Computed values

We ran PET-OMat-S (machine-learned potential) on Cu2Si [P4/nmm, No. 129] (remark: without LO-TO splitting) and found that its highest-frequency Γ mode without LO–TO splitting is 363 cm⁻¹.